DFT results

Compound	Space group	Case	Theory	50% quantile of the κ_L-weighted phonon frequency distribution for a 100 nm grain size [1/cm]	90% quantile of the κ_L-weighted phonon frequency distribution for a 100 nm grain size [1/cm]
ordered CuGaTe1.5Se0.5	C2	absolute temperature 300 K	r2SCAN+rVV10	48	97
AuGeS	Pmn21	at 300 K	r²SCAN	51	146
zircon-type YAsO4	-	absolute temperature 300 K	r²SCAN	106	233
Ca2RuSbO6	P21/c	at 300 K	r²SCAN	94	246
Ba3Mn2ZrO9	P63/mmc	at 600 K	r2SCAN+U	73	322
Tm3Au3Sb4	I-43d	absolute temperature 600 K	r²SCAN	27	76
UP2S6	P42/m	absolute temperature 600 K	r2SCAN+rVV10	33	85
MgZnGeO4	P4122	absolute temperature 600 K	r²SCAN	88	228
Ni2NbBO6	Pnma	absolute temperature 300 K	r2SCAN+U	94	204
briartite (Cu2FeGeS4)	-	absolute temperature 600 K	r²SCAN	52	112
ordered Ba0.5Ca0.5Al2O4	Imm2	absolute temperature 600 K	r²SCAN	125	629
SrMnO3	C2221	at 300 K	r2SCAN+U	136	441
Cd2P3I	C2/c	absolute temperature 600 K	r²SCAN	40	164
CuTaS3	Pnma	absolute temperature 300 K	r²SCAN	54	126
PbBiO2Cl	Cmcm	absolute temperature 300 K	r²SCAN	52	319
H-LaBO3	P21/m	absolute temperature 300 K	r²SCAN	76	262
Yb2Ru2O7 pyrochlore	-	absolute temperature 600 K	r²SCAN	53	303
HgIn4P4S	R3m	absolute temperature 300 K	r2SCAN+rVV10	69	137
PdP2O6	Pmna	absolute temperature 600 K	r²SCAN	90	321
Li3Gd(BO3)2	P21/c	at 600 K	r²SCAN	56	178
Mg2SnO4	P4122	at 300 K	r²SCAN	90	221
AgMnSnSe4	Imma	absolute temperature 300 K	r²SCAN	34	96
Nd2Sn2O7	Fd-3m	at 600 K	r²SCAN	61	240
La(CN2)Cl	P21/m	absolute temperature 300 K	r²SCAN	76	181
maleevite (BaSi2B2O8)	-	absolute temperature 300 K	r²SCAN	77	428
ordered Sr1.5Ca0.5CuO3	Cm	absolute temperature 600 K	r²SCAN	83	249
LaBS3	Pna21	absolute temperature 600 K	r²SCAN	45	109
ordered AgBSe0.5S1.5	C2	absolute temperature 600 K	r²SCAN	66	384
AgCuIn2Te2Se2	C2	absolute temperature 300 K	r2SCAN+rVV10	31	84
orthorhombic perovskite LaTmO3	-	absolute temperature 300 K	r²SCAN	62	285
cotunnite-type CaH2	Pnma	absolute temperature 300 K	r²SCAN	143	217
WO3	P212121	absolute temperature 600 K	r²SCAN	91	361